First-principles data

Within PBE0-D3(BJ)/SMD//B3LYP-D4, the aqueous-phase hydrolysis of the Ge-O linkage by water in the Ge(SiH$_3$)$_3$-OH cluster representing SiGe (direct mechanism in pure water, no adduct, 3 extra explicit H2O) (remark: this method missed its lab check; the change with temperature is unreliable) is found to have a log10 of the Eyring rate per bond in s⁻¹ (80 °C, in pure water) of -4.5 and a log10 of the Eyring rate per bond in s⁻¹ (160 °C, in pure water) of -2.9.